orthorhombic LiMgPO4 (space group Cmcm), (0 1 0) face by r²SCAN -> surface energy γ 0.9 J m⁻²
BaPd2Si (space group Cmcm), (010) surface by r²SCAN -> surface energy γ 0.8 J m⁻²
orthorhombic CaNiSi2 (space group Cmcm), (1 3 0) face, spin-paired calculation by r²SCAN -> surface energy γ 1.3 J m⁻²
cubic ScIr3B (space group Pm-3m), (1 0 0) face by r²SCAN -> surface energy γ 2.2 J m⁻²